Simulation summary

compound & symmetry & case & theory & theoretical minimum direct band gap [eV] \\
\hline
F$_{2}$O$_{6}$P$_{2}$Te & P$\bar{3}$, No. 147 & (0001) plane strained biaxially by +1%, remaining dimensions unchanged & r2SCAN+D4 & 4.231 \\